Simulation summary

## CoIr5Ga6 (Cmmm)
DFT-r2SCAN results
mean Bader basin volume (Co): 11.6 Å³
mean Bader basin volume (Ir): 18.2 Å³
mean Bader basin volume (Ga): 10.1 Å³

## F<sub>2</sub>Se<sub>3</sub>SnSr<sub>2</sub> (Pnma, #62)
DFT-r2SCAN results
mean Bader basin volume (Sr): 17.9 Å³
mean Bader basin volume (Sn): 18.9 Å³
mean Bader basin volume (Se): 33.5 Å³
mean Bader basin volume (F): 14.4 Å³

## F<sub>2</sub>KLi (P4/nmm, #129)
DFT-r2SCAN results
mean Bader basin volume (K): 18.3 Å³
mean Bader basin volume (Li): 2.8 Å³
mean Bader basin volume (F): 15.6 Å³

## CsLaMnTe3 (Cmcm, #63)
r²SCAN+rVV10 results
mean Bader basin volume (Cs): 40.2 Å³
mean Bader basin volume (La): 23.3 Å³
mean Bader basin volume (Mn): 16.8 Å³
mean Bader basin volume (Te): 50.9 Å³

## InYZr<sub>2</sub> (P4/mmm, #123)
DFT-r2SCAN results
mean Bader basin volume (Y): 17.7 Å³
mean Bader basin volume (Zr): 23.4 Å³
mean Bader basin volume (In): 32.3 Å³

## AsPSn<sub>2</sub> (Amm2, #38)
DFT-r2SCAN results
mean Bader basin volume (Sn): 21.9 Å³
mean Bader basin volume (As): 25.8 Å³
mean Bader basin volume (P): 25.1 Å³

## Ba<sub>3</sub>C<sub>5</sub>F<sub>2</sub>La<sub>2</sub>O<sub>15</sub> (C2/m, #12)
DFT-r2SCAN results
mean Bader basin volume (Ba): 23.7 Å³
mean Bader basin volume (La): 17.3 Å³
mean Bader basin volume (C): 3.2 Å³
mean Bader basin volume (O): 14.1 Å³
mean Bader basin volume (F): 15.0 Å³

## BCo<sub>2</sub>NiY (P4/mmm, #123)
DFT-r2SCAN results
mean Bader basin volume (Y): 13.4 Å³
mean Bader basin volume (Co): 13.6 Å³
mean Bader basin volume (Ni): 13.7 Å³
mean Bader basin volume (B): 8.7 Å³

## NaGdCl4 (P-1)
r²SCAN+rVV10 results
mean Bader basin volume (Na): 9.5 Å³
mean Bader basin volume (Gd): 16.1 Å³
mean Bader basin volume (Cl): 30.8 Å³

## Li<sub>6</sub>O<sub>6</sub>Pu (R-3m, #166)
r²SCAN+U results
mean Bader basin volume (Li): 3.1 Å³
mean Bader basin volume (Pu): 14.1 Å³
mean Bader basin volume (O): 18.2 Å³

## Bi<sub>2</sub>In<sub>5</sub> (C2/m, #12)
r²SCAN+rVV10 results
mean Bader basin volume (In): 26.1 Å³
mean Bader basin volume (Bi): 33.4 Å³

## La4SnSb2Te (I-4m2)
r²SCAN+rVV10 results
mean Bader basin volume (La): 24.8 Å³
mean Bader basin volume (Sn): 45.4 Å³
mean Bader basin volume (Sb): 45.0 Å³
mean Bader basin volume (Te): 43.1 Å³